Simulation summary

A kink in the B step (close-packed, with a triangular microfacet) on the (111) surface of Pt (Fm-3m) (unreconstructed, from the vicinal (17 19 9) surface with kinks 12.5 Å apart and terraces 8.0 Å wide) was studied in r2SCAN+rVV10 on rescaled PBEsol geometries (remark: this method missed its lab check; not converged with the slab's thickness or the k-mesh), where its energy cost of forming a single kink equals 250 meV, its estimated mean kink–kink distance for noninteracting thermal kinks at T = 25 °C equals 2300 nm, its estimated mean kink–kink distance for noninteracting thermal kinks at T = 200 °C equals 64 nm and its estimated mean kink–kink distance for noninteracting thermal kinks at T = 400 °C equals 11 nm.

Within LDA on rescaled PBEsol geometries, a kink in the close-packed ledges of alternating A and B character on the (0001) surface plane of elemental ruthenium (P63/mmc) (no reconstruction, from the (-1 3 -2 18) vicinal surface with 8.4 Å wide terraces and a kink-kink distance of 6.7 Å, average of A- and B-type steps) (remark: the same calculation in r2SCAN+rVV10 missed its lab check) is found to have an energy cost of forming a single kink of 327 meV, an estimated mean kink–kink distance for noninteracting thermal kinks at T = 25 °C of 45000 nm, an estimated mean kink–kink distance for noninteracting thermal kinks at T = 200 °C of 410 nm and an estimated mean kink–kink distance for noninteracting thermal kinks at T = 400 °C of 38 nm.

Within r2SCAN+rVV10 on rescaled PBEsol geometries, a kink on the close-packed B-type step (triangular microfacet) on the (111) surface of elemental rhodium (Fm-3m) (using the kinked (9 11 5) surface without reconstruction, kink separation 6.7 Å, terraces of width 7.7 Å) (remark: this method missed its lab check; run without spin, though a magnetic state lies lower) is found to have an energy cost of forming a single kink of 283 meV, an estimated mean kink–kink distance for noninteracting thermal kinks at T = 25 °C of 8200 nm, an estimated mean kink–kink distance for noninteracting thermal kinks at T = 200 °C of 140 nm and an estimated mean kink–kink distance for noninteracting thermal kinks at T = 400 °C of 18 nm.

Within LDA on rescaled PBEsol geometries, a kink in the B step (close-packed, with a triangular microfacet) on the (111) surface of Ir (Fm-3m) (unreconstructed, from the vicinal (9 11 5) surface with kinks 6.8 Å apart and terraces 7.8 Å wide) (remark: the same calculation in r2SCAN+rVV10 missed its lab check; not converged with the slab's thickness or the k-mesh) is found to have an energy cost of forming a single kink of 367 meV, an estimated mean kink–kink distance for noninteracting thermal kinks at T = 25 °C of 220000 nm, an estimated mean kink–kink distance for noninteracting thermal kinks at T = 200 °C of 1100 nm and an estimated mean kink–kink distance for noninteracting thermal kinks at T = 400 °C of 76 nm.